First-principles data

compound; case; method; remark; result
Mn solute atom at the [1-10]-axis Σ11 symmetric tilt CSL boundary on the (332) plane of fcc Cu; A = 1.20 nm² per solute; r²SCAN; not checked against measurements; surface segregation energy from a substitutional site in bulk Cu, solute at its most stable site on either fracture surface (negative if bound) -0.17 eV
interfacial Mg in the Cu(111)/Ta-TaN(0001) coincidence interface (Ta-terminated TaN, WC structure type); 0.66 nm² of interface per solute atom, surface cell ratio 4:3, relative rotation 30°, residual TaN strain -0.6% / -0.6%; r²SCAN; "not checked against measurements; an idealized interface, with no sites tried inside the TaN; the host has moments that may be an artifact; the conductor would break within itself first"; free-surface segregation energy of a solute from a substitutional site in bulk Cu to the Cu fracture surface (negative if bound) -0.59 eV